Calculations on a shorted capacitor of wurtzite Al0.67Sc0.33N (0001) between Mo(110) electrodes (8 cation planes thick, ordered alloy with zigzag chains of the rarer cation, bcc Mo strained to fit the film, abrupt single-domain model, polarized from bottom to top, with one N vacancy in the layer of cation plane 6 from the bottom, one per 83 Å², neutral cell) with r2SCAN+rVV10 (remark: not checked against measurements) yield an uncorrected vacancy formation energy referenced to N2 at 0 K of 4.67 eV, an electrons transferred from defect to bottom-electrode atoms (Bader) of 0.16 and an excess Bader electron count due to the defect, summed over the top electrode's own atoms of 0.08.
With PBEsol ΔSCF on HSE06 geometries, we obtain for a Si atom (bonded to 1 H at 1.50 Å, 2 O at 1.64 Å and 1 Si at 2.28 Å; bonded to the added H; 0.5 Å into the amorphous SiO2 from the interface) at interstitial H (charge 0; spin moment 1 μB; 0.1 Å into the Si from the interface) in a stack of SiO2/Si(001) (model 2) (remark: atoms' shifts narrowly missed their lab check; one small model of the interface; the mean of any spin-split line; the frozen core made Si's shifts 12% too large in test molecules; includes this model's interface dipole) a silicon 2p core-electron binding energy relative to its average inside the Si with the defect absent of 1.66 eV.
With PBEsol (partly with r2SCAN force constants) + T-matrix, we obtain for interstitial Mg in C (space group Fd-3m) (charge +2) (remark: not checked against measurements; from a small supercell, whose images affect the defect strongly) a lowest resonance frequency in phonon scattering from the phase shifts, including broad resonances of 11 THz.
Calculations on In on W's site in amorphous W4N (mean over sites) with DFT (r2SCAN) (remark: not checked against measurements; a learned potential made the glass; only 1 site gave a value; sites were chosen for an easy hop of the host's atom) yield an energy barrier for hopping into an adjacent W vacancy of 0.31 eV and a vacancy-mechanism activation energy referenced to W self-diffusion, ΔEm − Eb with Eb positive for attraction of -1.77 eV.
With DFT (PBEsol), we obtain for a single W adatom on Pt(100) (remark: the same calculation in r2SCAN+rVV10 missed its lab check on metal adatoms; the adatom is metastable, as it's lower once it enters or rearranges the surface) an adsorption energy relative to the free atom (negative = bound) of -8.522 eV.
Calculations on the AlCl3 adsorbate on the aluminum-terminated (110) face of Al3Ti already covered by 17.1 additional aluminum atoms per square nanometer (1.4 nm² of surface per periodic cell) with optB88-vdW//rev-vdW-DF2 (remark: the same calculation in rev-vdW-DF2 missed its lab check on clean surfaces; the surface itself rearranges) yield an E_ads (negative if bound) of -1.35 eV and an adsorption energy relative to that on the clean surface (positive = destabilized) of 0.70 eV.
Calculations on Li at the Zn position adjacent to Si at the Ga position in indium gallium zinc oxide (InGaZnO4) (space group P2/m, monoclinic) (no cation disorder, net spin moment per supercell 1 μB in charge state +1 and 0 μB in charge state 0) with HISS (remark: from an extrapolated curve; such values missed their lab check) yield a Franck–Condon shift dFC in charge state +1, from the geometry of charge state 0 of 1.61 eV and a HR factor, q = +1, starting at the q = 0 geometry of 54.
Calculations on the gas-phase dissociation Ge(MeCp)2 → Ge(MeCp) + MeCp with PBE0-D3(BJ)//ωB97X-D3(BJ) (remark: not checked against measurements) yield a D_0 of 2.67 eV.
Calculations on an O atom (bonded to 2 Ga and 1 Zn; 3.93 Å from the defect) at interstitial H (charge -1; as a hydroxyl; nearest metals Ga at 2.2 Å, Ga at 2.2 Å, Zn at 2.4 Å, Ga at 2.9 Å and Ga at 3.1 Å) in amorphous ternary oxide containing gallium and zinc in a mole ratio of 2 to 1 with HSE06 on r2SCAN geometries (remark: such values missed their lab check; a learned potential made the glass; metals trap two of the electrons) yield a C_Q (e²qQ/h) of ¹⁷O of 6.07 MHz.
With PW6B95-D3(BJ)//ωB97X-D3(BJ), we obtain for the gas-phase oxygen transfer Rh(acac)(cod) + N2O → RhO(acac)(cod) + N2 (acac: acetylacetonate, cod: 1,5-cyclooctadiene) (remark: the same calculation in ωB97M-V missed its lab check on activation energies; spin-contaminated; a far lower saddle may exist) an activation enthalpy at 298 K relative to the separated reactants on the singlet surface of 169.9 kJ mol⁻¹.
With DFT (r2SCAN), we obtain for a free-standing wire, 0.94 nm across and running along [001], of HfAl3 (space group I4/mmm, tetragonal) (D0₂₂ phase, 36 atoms per 1D unit cell, Al27Hf9) (remark: not checked against measurements; partly reconstructed from the ideal cut; a lower structure may have been missed) a formation energy per atom relative to the parent bulk crystal at 0 K of 0.859 eV per atom and an excess energy normalized by the nominal surface area at 0 K of 1.90 J/m^2.
Calculations on cleavage along a (0001) plane doped with Ta at Ru sites in elemental ruthenium (Ru) (space group P63/mmc, hexagonal) (tantalum sheet concentration 5.26/nm², equivalent to 1 in every 3 primitive planar cells, neutral supercell, split at an interlayer distance of 2.13 Å and then relaxed, Ta on the exposed face) with DFT (r2SCAN) yield a WF (of the face with Ta) of 4.92 eV.
With ωB97M-V/SMD//B3LYP-D4, we obtain for the aqueous cleavage of the Si-Si bond of Si(OH)3-SiH2CH3 (a cluster model of carbon-doped silicon) by water (associative pathway in pure water, 3 extra explicit H2O) (remark: this method missed its lab check; the change with temperature is unreliable) a Gibbs energy of activation at 80 °C taken as the largest increase from the reactants or any preceding minimum of 132.5 kJ mol⁻¹, a log10 of the per-bond transition state theory rate in s⁻¹ at 80 °C in pure H2O of -6.7, a Gibbs energy of activation at 160 °C taken as the largest increase from the reactants or any preceding minimum of 147.3 kJ mol⁻¹ and a log10 of the per-bond transition state theory rate in s⁻¹ at 160 °C in pure H2O of -4.8.
With RPBE//rev-vdW-DF2, we obtain for the reaction 7 Al(CH3)3(g) + ZrF4(g) → ZrAl3(s) + 4 AlF(g) + 21 CH3(g) (remark: this method missed its lab check, putting depositions too far uphill) an E_elec(products) − E_elec(reactants) of 39.85 eV, a reaction Gibbs energy at 200 °C with all gaseous species at partial pressures of 1 bar of 27.13 eV, a reaction Gibbs energy at 300 °C with all gaseous species at partial pressures of 1 bar of 24.87 eV and a reaction Gibbs energy at 400 °C with all gaseous species at partial pressures of 1 bar of 22.65 eV.
Calculations on Cl at the O position adjacent to Sr at the Zr position in m-zirconium(IV) oxide (charge state +3, at the O site coordinated by 3 Zr at 2.05–2.16 Å) with DFT (r2SCAN) yield a net Bader charge of one zirconium atom located 3.4 Å from the centre of the defect of 2.62 e, a net Bader charge of one zirconium atom located 3.5 Å from the centre of the defect of 2.62 e, a net Bader charge of one zirconium atom located 3.8 Å from the centre of the defect of 2.62 e, an O Bader charge averaged over 2 atoms located 3.9 Å from the center of the defect of -1.17 e, a net Bader charge of one oxygen atom located 4.7 Å from the centre of the defect of -1.34 e and a net Bader charge of one oxygen atom located 5.7 Å from the centre of the defect of -1.33 e.
With ωB97X-D3(BJ), we obtain for the gas-phase abstraction Ti(CH3CH(CH3)O)4 + CH3 → Ti(CH3CH(CH2)O)(CH3CH(CH3)O)3 + CH4 a Hirshfeld charge q(Ti) in the first product of 0.60 e, a distance between the newly bonded C and H atoms in the second product of 1.10 Å, a Mayer bond order of the second product's new carbon–hydrogen bond of 1.00 and a Hirshfeld charge on C in the second product of -0.17 e.
With LAK on r2SCAN geometries, we obtain for a Ga atom (bonded to 5 O; 3.24 Å from the defect) at an O vacancy with one H 2.8 Å away (charge -1; as H on metal; the missing O was bonded to 3 Ga; the metals nearest to the vacant site are Ga at 1.5 Å, Ga at 1.6 Å, Ga at 2.3 Å, Ga at 2.9 Å and Ga at 3.1 Å) in amorphous ternary oxide containing gallium and zinc in a mole ratio of 5 to 1 (remark: such values missed their lab check; a learned potential made the glass; metals trap two of the electrons) a ⁷¹Ga NMR quadrupolar coupling parameter C_Q of 19.4 MHz.
Calculations on Mo at the Al position in platinum dialuminide (PtAl2) (space group Fm-3m, cubic) with optB86b-vdW on r2SCAN geometries (remark: not checked against measurements) yield a solution energy of Mo relative to bulk Mo and bulk Al of 2.41 eV.
With ωB97M-V//r2SCAN+rVV10, we obtain for the reaction Ge2H6(g) + Cl* → GeH3* + GeH3Cl(g) (exchange with a surface group; the two bonds swap partners) at a surface Ge atom on chlorine-terminated Ge(001)-2×1 surface (cell cross-section 2.56 nm² parallel to the surface) (remark: not checked against measurements; a higher saddle may lie on the way; the saddle covers only a later part of the step) an activation barrier relative to the adsorbed state of 1.98 eV, an ETS relative to separated reactants of 1.70 eV and an overall energy barrier including desorption (largest rise from any state to a later one) of 1.98 eV.
Calculations on C2/m β-Ga2O3 with 4.17% W-for-Ga substitution (1.6×10²¹ dopants per cm³) (periodic array of neutral dopants, site beside 6 O, at the undoped r2SCAN lattice, lowest competing form, site symmetry m) with DFT (r2SCAN) (remark: not checked against measurements) yield an energy relative to the preferred form with site symmetry m of 1.09 eV, an average W nearest-neighbor distance of 2.045 Å, a smallest first-neighbour distance around tungsten of 1.937 Å, a maximum nearest-neighbour distance of W of 2.138 Å and an off-centre displacement of tungsten of 0.02 Å.
With ωB97M-V/SMD//B3LYP-D4, we obtain for the intermediate in the aqueous cleavage of the Si-O bond of SiF3-OSi(OH)3 (a cluster model of SiO2) by F⁻ (no further explicit waters, etchant at 1 mol/L, associative path; at this point: adduct) a Wiberg bond index of the Si–O bond to the leaving group of 0.68, an intrinsic atomic orbital partial charge on the central silicon atom of 2.06 e and a leaving-oxygen IAO charge of -1.03 e.
With HSE06-D3(BJ)//r2SCAN+rVV10, we obtain for the reaction N-Zr(C5H5)(NH2)(NMe2)* + NH3 → N-Zr(C5H5)(NH2)2* + HNMe2 (co-reactant's ligand exchange; following N-H* + ZrCp(NMe2)3 → N-Zr(C5H5)(NMe2)2* + HNMe2 and then N-Zr(C5H5)(NMe2)2* + NH3 → N-Zr(C5H5)(NH2)(NMe2)* + HNMe2; the grafted Zr is bonded to one NH of the surface) on (0001) surface of β-Si3N4 covered with NH2 (6.0 nm⁻²) and NH (6.0 nm⁻²) (calculated in a cell of 1.50 square nanometers) a theoretical E_LUMO − E_HOMO of the thin slab before the step (surface states counted) of 4.19 eV, a highest occupied orbital energy E_HOMO of the unreacted slab (vacuum level at zero) of -5.04 eV, a position of the initial slab's lowest empty electronic state relative to E_vac of -0.85 eV, a theoretical thin-slab band gap including surface states at the transition state of 4.04 eV, a theoretical electronic gap of the thin slab model with its surface states following the reaction and release of any volatile product of 4.18 eV and an ε_HOMO of the product slab relative to the vacuum level after removal of any volatile product of -5.01 eV.
With r2SCAN+rVV10 on rev-vdW-DF2 geometries, we obtain for an ordered monolayer of the alcohol C8H18O (R-OH → RO* + ½ H2, R = octyl) on pristine (111) facet of Al (surface density 4.84 molecules per nm², 1 in each cell) (remark: not checked against measurements; a thicker slab binds a little more weakly) an average reaction energy per adsorbate (uncoated surface and gas as reference, negative = favourable) of -1.65 eV.
With B3LYP-D4/C-PCM, we obtain for the fifth transition state in the aqueous cleavage of the Si-N bond of Si(NH2)3-NH2 (a cluster model of silicon nitride) by H3PO4 (4 further explicit waters, etchant at 1 mol/L, associative path; at this point: H transfer) an internuclear distance of the scissile Si–N bond to the leaving group of 1.990 Å and an imaginary frequency (absolute value) of 213 cm^-1.